Computed values

[TaF5(OH)]⁻(aq), singlet with an octahedral ligand arrangement
functional: ωB97M-V/SMD//B3LYP-D4 with no outer waters
smallest Wiberg bond order among the Ta–F bonds: 0.62
largest WBI among the Ta–F bonds: 0.67
Ta–OH Wiberg bond index: 1.02

[TaF5(H2O)2](aq), capped octahedral, singlet
functional: ωB97M-V/SMD//B3LYP-D4 with no outer waters
smallest Wiberg bond order among the Ta–F bonds: 0.66
largest WBI among the Ta–F bonds: 0.73
Wiberg bond index between tantalum and the aqua ligand: 0.34